DFT results

At the DD-PBE0 on HSE06 geometries level, C on O's site next to Mg on Zr's site in monoclinic ZrO2 [P21/c] (charge 0, spin 1, on the O site with 3 Zr at a mean 2.09 Å, about C1 symmetry, nucleus: Zr with 6 O at 2.11 to 2.20 Å and 1 C at 2.36 Å, 2.36 Å from the atom with the most spin) (remark: the isotropic part is numerically unsure by about 3 MHz; the isotropic part lacks core polarization) shows an isotropic ⁹¹Zr hyperfine coupling a of -32.0 MHz.